Calculated properties

At the r²SCAN level, substitutional Si on the Cu sublattice at the (211) twin boundary in θ-CuAl₂ (Cu substitutional site, 3.1 Å off the boundary plane, 1 solute/0.74 nm²) (remark: not checked against measurements) shows an energy of the segregated solute minus that of the solute on a substitutional site in bulk CuAl₂ of 0.38 eV.